1. trigonal TaWN2 (space group P3m1, #156): r²SCAN average volume per atom 10.4 Å³/atom
2. nickeline (NiAs), -2.4% (0001) biaxial strain: r²SCAN calculated electronic band gap 0.00 eV [measured: unstrained NiAs (niccolite, P63/mmc): band gap 0 eV (metallic, no gap)]